CdZnTe2 (space group P-4m2), neutral Te vacancy, 32-atom cell, from the pure elements
functional: r2SCAN+SOC
remark: doubtful: it includes the strain energy of another functional's geometry
ΔEf: 2.5 eV

TiTaSi4 (space group Amm2), neutral H interstitial, 30-atom cell, from the pure elements
functional: r2SCAN+SOC
remark: doubtful: it includes the strain energy of another functional's geometry
ΔEf: 1.5 eV

BiVP2Br2 (space group Pm), neutral P vacancy (next to 2 V), 24-atom cell, from the pure elements
functional: SevenNet-0 (machine-learned potential)
remark: doubtful: it includes the strain energy of another functional's geometry
ΔEf: 0.1 eV

WMoSe4 (tungsten molybdenum selenide) (space group P-6m2), V_{Mo}^×, 24-atom supercell, elemental reference states
functional: PBEsol
remark: doubtful: it includes the strain energy of another functional's geometry
ΔEf: 5.0 eV